Crystal	Space group	System	Method	Ionization energy [eV]
Sn2NiF6	P-3	(10-10) surface, 5.1 Å film	r²SCAN	6.3